Simulation summary

Calculations on Ag₂ScF₅ (space group Immm) with r²SCAN yield a formation energy per atom of -2.71 eV atom⁻¹. Calculations on ZnSiN₂ (zinc silicon nitride) (space group I4̄2d) (under biaxial strain of +1.2% in the (001) plane) with BEEF-vdW yield a strain energy per atom of 2.400 meV/atom and a mean in-plane stress (negative in compression) of 3.070 GPa. Calculations on ε-Cu₃Sn (space group Pmmn) ((001) biaxial strain, ε_∥ = +1.6%, ε_⊥ = 0) with r²SCAN yield an average nearest-neighbor distance of 2.628 Å, a d_min(Sn–first shell) of 2.739 Å and a longest Sn bond length in the first coordination shell of 2.790 Å. Calculations on 8H-silicon carbide (under biaxial strain of +1% in the (0001) plane) with GGA-PBEsol yield a strain energy per atom of 3.711 meV/atom and a mean in-plane stress (negative in compression) of 5.710 GPa. Calculations on In2SnSi3O11 (space group P1) with r²SCAN+rVV10 yield a reciprocal of the direction-averaged inverse hole effective mass of 5.297 m_e. Calculations on Nb2PtAl3 (space group Cmmm) (-1% biaxial strain in the (001) plane) with r²SCAN yield an a of 3.599 Å, a lattice constant b of 12.14 Å, a lattice parameter c of 4.319 Å, a crystallographic density D_x of 8.126 g/cm3, an average nearest-neighbor distance of 2.683 Å and a d_min(Pt–first shell) of 2.663 Å. Calculations on Na₂AgI₃ (space group Immm) with r²SCAN yield a calculated band gap E_g of 2.80 eV. With HSE, we obtain for Sc4BiSb3 (space group Cmmm) a Debye temperature (elastic) of 286.4 K. Calculations on Mo3W5 (space group I-4m2) with GGA-PBEsol yield an electronic density of states near the Fermi level (within about 0.2 eV) of 0.524 states/eV per atom, a shear modulus (VRH average) of 147.6 GPa, an E_VRH of 381.8 GPa, a c11 of 498.9 GPa, a c12 of 227.2 GPa and a c13 of 195.8 GPa. Calculations on Al₄P₃Sb (space group Amm2) with GGA-PBEsol yield a calculated band gap E_g of 0.27 eV. Calculations on Ag₂AlGaS₄ (space group I4̄) with PET-OMAD-S (machine-learned potential) yield a c44 of 21.89 GPa, a Poisson's ratio (Hill) of 0.373, a polycrystalline longitudinal sound velocity of 4.669 km s⁻¹, a polycrystalline shear wave velocity of 2.100 km s⁻¹ and a Debye temperature (elastic) of 256.3 K. With N12, we obtain for Zr2Rh3Si (space group R-3m) a formation energy per atom of -0.96 eV atom⁻¹. With PET-OMat-S+D3(BJ) (machine-learned potential), we obtain for AlB₄N₅ (space group R3m) (under biaxial strain of +0.5% in the (0001) plane) a volume per atom of 6.8 Å³ per atom. With r²SCAN, we obtain for AlIn₂Te₂S₂ (space group Cm) a mean distance d_avg of the 3 nearest atoms from the Al site of 2.509 Å. Calculations on Ta3TiW4 (space group Cmmm) with GGA-PBEsol yield a bulk modulus K of 246 GPa. With WC, we obtain for MoNb₂CN₂ (space group I4/mmm) an electronic density of states near the Fermi level (within about 0.2 eV) of 0.557 states/eV per atom. Calculations on PNO (space group P3₂) with r²SCAN+D4 yield a volume per atom of 11.0 Å³ per atom. Calculations on BeZnTe₂ (space group R3m) (under biaxial strain of -1.2% in the (0001) plane) with HSE yield a calculated direct band gap of 3.018 eV. Calculations on LuRhH₆ (space group R3̄m) with PET-OMat-S (machine-learned potential) yield a c44 of 19.30 GPa, a Poisson's ratio (Hill) of 0.274, a polycrystalline longitudinal sound velocity of 4.151 km s⁻¹, a polycrystalline shear wave velocity of 2.315 km s⁻¹ and a Debye temperature (elastic) of 385.6 K. With GGA-PBEsol, we obtain for SrCd₃C₄N₈ (space group R3̄m) an ε_s of 11.5. With GGA-PBEsol, we obtain for CdZn₃Se₂Te₂ (space group R3m) a formation energy per atom of -0.46 eV atom⁻¹. Calculations on Ba₂GeS₄ (space group Ama2) with r²SCAN yield a formation energy per atom of -1.70 eV atom⁻¹. Calculations on InAl₂N₂P (space group Cm) with HSE yield an electronic density of states near the Fermi level (within about 0.4 eV) of 0.041 states/eV per atom. Calculations on Sc₂GaAl₃P₆ (space group P31m) with HSE yield a volume per atom of 22.4 Å³ per atom. Calculations on SnPb₅SiC (space group I4̄) with r²SCAN+SOC (remark: doubtful: it includes the strain energy of another functional's geometry) yield a formation energy per atom of 0.60 eV atom⁻¹. Calculations on Sc₂Zn₃Al (space group Cm) with r²SCAN yield an electronic density of states near the Fermi level (within about 0.2 eV) of 0.644 states/eV per atom, an orientationally averaged unscreened plasma frequency of 4.058 eV and a product of resistivity and electron mean free path, averaged over directions of 13.86 10⁻¹⁶ Ω m². Calculations on InSnI₃ (space group C2/m) with HSE yield a volume per atom of 43.7 Å³ per atom. Calculations on NiAl (space group P213) with HSEsol (remark: without LO-TO splitting) yield a highest phonon wavenumber at q = 0 (without LO–TO splitting) of 400 cm-1. Calculations on Y₂HfAs₃ (space group P3̄m1) with LDA (VWN) yield an electronic density of states near the Fermi level (within about 0.2 eV) of 0.293 states/eV per atom. Calculations on LuGa₃Al₂ (space group P3̄m1) with r²SCAN yield a volume per atom of 17.8 Å³ per atom. With GGA-PBEsol, we obtain for YAgS2 (space group P3m1) (remark: doubtful: two programs disagree under PBEsol) a double refraction (n_e − n_o) of -0.027. With HSE, we obtain for Ni3FeAl4 (space group P4/mmm) a volume per atom of 11.6 Å³ per atom.